Simulation summary

crystal, space group, system, theory, remark, result
NbWSe4, No. 12, "two-dimensional (2D) nanosheet, 2 layers", PBE+D3(BJ), -, mean NN distance 2.548 angstrom; geometric thickness (center to center of the outermost atoms) 9.780 angstrom; mean interlayer d-spacing 6.322 angstrom
stishovite (SiO2), P42/mnm, "(001) surface, 4.0 Å film", GGA-PBE, -, mean NN distance 1.664 angstrom; slab thickness d between the centres of the outermost atoms 2.982 angstrom; minimum atomic pair distance r_min 1.634 angstrom
IrO2(001) surface, No. 136, 8.0 Å film, GGA-PBE, -, mean NN distance 1.932 angstrom; slab thickness d between the centres of the outermost atoms 6.359 angstrom; minimum atomic pair distance r_min 1.897 angstrom
WMo2(100) surface, No. 69, 6.3 Å film, GGA-PBEsol, -, mean NN distance 2.573 angstrom; slab thickness d between the centres of the outermost atoms 4.410 angstrom; minimum atomic pair distance r_min 2.544 angstrom
FeSi-type RuGe(001) surface, -, 4.8 Å film, GGA-PBEsol, "doubtful: the cells may differ in a second way, such as a distortion that only some of them made, so their differences needn't come from the stated change", mean NN distance 2.394 angstrom; slab thickness d between the centres of the outermost atoms 3.076 angstrom; minimum atomic pair distance r_min 2.393 angstrom
tetragonal SnP(100) surface, -, 11.6 Å film, GGA-PBE, -, mean NN distance 2.609 angstrom; slab thickness d between the centres of the outermost atoms 9.528 angstrom; minimum atomic pair distance r_min 2.580 angstrom
Na2HgSn(110) surface, No. 216, 7.6 Å film, GGA-PBEsol, -, mean NN distance 3.029 angstrom; slab thickness d between the centres of the outermost atoms 8.277 angstrom; minimum atomic pair distance r_min 2.910 angstrom
Cu2As, P4/nmm, "(100) surface, 3.7 Å film", GGA-PBEsol, -, mean NN distance 2.427 angstrom; slab thickness d between the centres of the outermost atoms 2.462 angstrom; minimum atomic pair distance r_min 2.421 angstrom